DFT results

Crystal & Symmetry & Functional & Remark & Result \\
\hline
L21 Co₂TaGa & - & r2SCAN+rVV10 & - & largest atomic magnetic moment 1.15 Bohr magnetons; saturation magnetization 0.46 T; magnitude of the spin polarisation of the Fermi-level density of states 100 %; energy of the lowest non-ferromagnetic order relative to the ferromagnetic state 132 meV per magnetic atom \\
MnTaO4 & P2/c & r2SCAN+U & - & largest atomic magnetic moment 3.36 Bohr magnetons; saturation magnetization 0.71 T; energy of the lowest non-ferromagnetic order relative to the ferromagnetic state 1 meV per magnetic atom \\
Cs₄MnF₆ & R3̄c, #167 & r2SCANh & the magnetic order is undecided & largest atomic magnetic moment 4.29 Bohr magnetons; saturation magnetization 0.23 T; energy of the lowest non-ferromagnetic order relative to the ferromagnetic state 0.0 meV per magnetic atom \\
MnGe2Se4 & C2/m & r2SCAN+U+rVV10 & - & largest atomic magnetic moment 4.50 Bohr magnetons; saturation magnetization 0.00 T; energy of the lowest non-ferromagnetic order relative to the ferromagnetic state -3 meV per magnetic atom \\